Within r2SCAN, Cl-doped Σ9 (221)[1-10] symmetric tilt grain boundary of fcc Cu (substitutional at a Cu site 3.4 Å from the GB plane, one solute per 0.77 nm²) (remark: this method missed its lab check) is found to have a dopant or impurity segregation energy, bulk Cu substitutional site as zero (negative if trapped) of -0.08 eV.